Simulation summary

DD-RSH-CAM with spin-orbit coupling predicts that CdNa$_{2}$S$_{2}$ (space group P3m1, trigonal) has a calculated excess of the least direct gap over the band gap by DD-RSH-CAM of 0.00 eV.